Calculated properties

Sr2RhPt3Ga4 [P-4m2]
functional: DFT-r2SCAN
mean Bader charge (Sr): 1.43 e
mean Bader charge (Rh): -0.66 e
mean Bader charge (Pt): -1.33 e
mean Bader charge (Ga): 0.45 e

YSc2Cu3 [P4/mmm]
functional: DFT-r2SCAN
mean Bader charge (Y): 1.48 e
mean Bader charge (Sc): 1.49 e
mean Bader charge (Cu): -1.49 e

C6H8N2O6 [C2/c]
functional: r2SCAN+rVV10
mean Bader charge (C): 0.98 e
mean Bader charge (H): 0.52 e
mean Bader charge (O): -1.24 e
mean Bader charge (N): -1.28 e

KAtO3 [R3m]
functional: DFT-r2SCAN
mean Bader charge (K): 0.87 e
mean Bader charge (At): 2.77 e
mean Bader charge (O): -1.22 e

TlMnZrS3 [Cmcm]
functional: DFT-r2SCAN
mean Bader charge (Tl): 0.67 e
mean Bader charge (Mn): 1.01 e
mean Bader charge (Zr): 1.99 e
mean Bader charge (S): -1.22 e

Ca11ZnSb9 [Iba2]
functional: r2SCAN+rVV10
mean Bader charge (Ca): 1.39 e
mean Bader charge (Zn): 0.09 e
mean Bader charge (Sb): -1.70 e

C18H10F4N2O5Zn [P-1]
functional: r2SCAN+rVV10
mean Bader charge (N): -1.35 e
mean Bader charge (H): 0.21 e
mean Bader charge (Zn): 1.36 e
mean Bader charge (C): 0.46 e
mean Bader charge (O): -1.25 e
mean Bader charge (F): -0.68 e

PdAgZn5 [Imma]
functional: DFT-r2SCAN
mean Bader charge (Pd): -0.71 e
mean Bader charge (Ag): -0.24 e
mean Bader charge (Zn): 0.19 e

K2AcPuSe4 [P2/m]
functional: r2SCAN+rVV10
mean Bader charge (K): 0.80 e
mean Bader charge (Ac): 1.99 e
mean Bader charge (Pu): 1.76 e
mean Bader charge (Se): -1.34 e

Hf3Zr4Ti [Pmm2]
functional: DFT-r2SCAN
mean Bader charge (Hf): -0.77 e
mean Bader charge (Zr): 0.61 e
mean Bader charge (Ti): -0.11 e

SrIr2Al9 [P6/mmm]
functional: DFT-r2SCAN
mean Bader charge (Sr): 1.40 e
mean Bader charge (Ir): -5.78 e
mean Bader charge (Al): 1.13 e

Rb4Au2SbP [Amm2]
functional: r2SCAN+rVV10
mean Bader charge (Rb): 0.74 e
mean Bader charge (Au): -0.62 e
mean Bader charge (Sb): -0.81 e
mean Bader charge (P): -0.92 e

GdHSe [P-6m2]
functional: DFT-r2SCAN
mean Bader charge (Gd): 1.82 e
mean Bader charge (H): -0.61 e
mean Bader charge (Se): -1.21 e

Fr3CoH6 [Fm-3m]
functional: DFT-r2SCAN
mean Bader charge (Fr): 0.79 e
mean Bader charge (Co): 0.50 e
mean Bader charge (H): -0.48 e

AuPClF3 [Pnma]
functional: r2SCAN+rVV10
mean Bader charge (Au): 0.20 e
mean Bader charge (P): 2.76 e
mean Bader charge (Cl): -0.52 e
mean Bader charge (F): -0.82 e

Ca6ZnIn3 [P21/m]
functional: DFT-r2SCAN
mean Bader charge (Ca): 1.24 e
mean Bader charge (Zn): -2.04 e
mean Bader charge (In): -1.80 e

CeGaTe2 [P21/m]
functional: r2SCAN+rVV10
mean Bader charge (Ce): 1.61 e
mean Bader charge (Ga): 0.28 e
mean Bader charge (Te): -0.95 e

Cs3RhCl7 [P4/mbm]
functional: r2SCAN+rVV10
mean Bader charge (Cs): 0.88 e
mean Bader charge (Rh): 1.19 e
mean Bader charge (Cl): -0.55 e

Y3MgRu [Fmmm]
functional: DFT-r2SCAN
mean Bader charge (Y): 1.18 e
mean Bader charge (Mg): -0.99 e
mean Bader charge (Ru): -2.57 e

Cs2NaP7 [P21/c]
functional: r2SCAN+rVV10
mean Bader charge (Cs): 0.79 e
mean Bader charge (Na): 0.84 e
mean Bader charge (P): -0.35 e

VSiO3 [C2/c]
functional: r2SCAN+U
mean Bader charge (V): 1.55 e
mean Bader charge (Si): 3.31 e
mean Bader charge (O): -1.62 e

Ti2MnPt [P4/mmm]
functional: DFT-r2SCAN
mean Bader charge (Ti): 1.28 e
mean Bader charge (Mn): -0.48 e
mean Bader charge (Pt): -2.08 e

Pa3B2C4 [Immm]
functional: DFT-r2SCAN
mean Bader charge (Pa): 2.10 e
mean Bader charge (B): 0.93 e
mean Bader charge (C): -2.04 e

Ni9Pt2Cu [P4/mmm]
functional: DFT-r2SCAN
mean Bader charge (Ni): 0.15 e
mean Bader charge (Pt): -0.68 e
mean Bader charge (Cu): 0.03 e

Cu2HfTeSeS [C2/m]
functional: DFT-r2SCAN
mean Bader charge (Cu): 0.32 e
mean Bader charge (Hf): 1.94 e
mean Bader charge (Te): -0.76 e
mean Bader charge (Se): -0.92 e
mean Bader charge (S): -0.90 e

Hf2ZrNi2Pt2As4 [Pm]
functional: DFT-r2SCAN
mean Bader charge (Hf): 1.75 e
mean Bader charge (Zr): 1.66 e
mean Bader charge (Ni): -0.20 e
mean Bader charge (Pt): -0.90 e
mean Bader charge (As): -0.74 e

CrTiTaO6 [P42nm]
functional: r2SCAN+U
mean Bader charge (Cr): 1.93 e
mean Bader charge (Ti): 2.43 e
mean Bader charge (Ta): 3.05 e
mean Bader charge (O): -1.24 e

MoPt3 [Pmmn]
functional: DFT-r2SCAN
mean Bader charge (Mo): 1.29 e
mean Bader charge (Pt): -0.43 e

Nb6IrSb [Pm-3]
functional: DFT-r2SCAN
mean Bader charge (Nb): 0.56 e
mean Bader charge (Ir): -2.13 e
mean Bader charge (Sb): -1.21 e

CrNi5Al6 [Cmmm]
functional: DFT-r2SCAN
mean Bader charge (Cr): -0.34 e
mean Bader charge (Ni): -1.93 e
mean Bader charge (Al): 1.66 e

Se2F [P1]
functional: r2SCAN+rVV10
mean Bader charge (Se): 0.34 e
mean Bader charge (F): -0.68 e

ScMnAu4 [P4/mmm]
functional: DFT-r2SCAN
mean Bader charge (Sc): 1.71 e
mean Bader charge (Mn): 1.05 e
mean Bader charge (Au): -0.69 e